Task: estimate the HSE06 result for Fe(CO<sub>3</sub>)(O<sub>2</sub>) (space group P1, triclinic).
Answer: computed bandgap 2.96 eV

Task: estimate the r2SCAN result for La<sub>3</sub>Al<sub>2</sub>Ge<sub>4</sub> (space group C2/m, monoclinic).
Answer: n(La 5d) per atom summed over filled states 2.2, occupied La 5d band center relative to the Fermi level -2.31 eV, n(La 4f) per atom summed over filled states 0.2, occupied La 4f band center relative to the Fermi level -1.67 eV, n(Al 3p) per atom summed over filled states 2.0 and occupied Al 3p band center relative to the Fermi level -3.50 eV

Task: estimate the HSE06 result for Ag<sub>2</sub>PdBr<sub>8</sub> (space group C2/m, monoclinic).
Answer: computed bandgap 1.30 eV

Q: What does r2SCAN give for YIr2Ga5 (space group Immm)?
A: The DOS(E<sub>F</sub>) is 0.38 per eV per atom.